## AlBrI3 adsorbed on Al/Sc-terminated Al3Sc(111)
rev-vdW-DF2 results
remark: some starts fell apart, so it may be short-lived
shortest bond from adsorbate I to surface Sc: 3.09 Å
Al-Br bond length within the adsorbate: 2.27 Å
Al-I bond length within the adsorbate: 2.62 Å